Computed values

According to r2SCAN+U+rVV10, Tl₂NiMn₂O₆ [R-3, no. 148] has an energy of formation of -1.46 eV/atom.

According to r2SCAN+rVV10, Ca2Sb [I4/mmm] has an energy of formation of -1.07 eV/atom.

At the r²SCAN level, NbMoPt₆ [Pmm2, no. 25] shows an energy of formation of -0.52 eV/atom.

According to r2SCAN+rVV10, TlSrScCl₆ [P-31c, no. 163] has an energy of formation of -2.33 eV/atom.

According to r²SCAN, YPd2Ga3 [Cmcm] has an energy of formation of -0.71 eV/atom.

At the r²SCAN level, Pt₂InGe [Pbcm, no. 57] shows an energy of formation of -0.57 eV/atom.

At the r²SCAN level, La₇VO₇Se₅ [Cmcm, no. 63] shows an energy of formation of -3.12 eV/atom.

According to r2SCAN+rVV10, C16H20F12O4 [P-1] has an energy of formation of -0.77 eV/atom.

At the r²SCAN level, LiVOF₄ [P2₁/c, no. 14] shows an energy of formation of -3.00 eV/atom.

According to r²SCAN, K₂Zn₂MnS₄ [C2/m, no. 12] has an energy of formation of -1.16 eV/atom.

At the r2SCAN+rVV10 level, TaOBrCl₂ [C2/m, no. 12] shows an energy of formation of -1.94 eV/atom.

At the r²SCAN level, ScGaS₂ [P6₃/mmc, no. 194] shows an energy of formation of -1.41 eV/atom.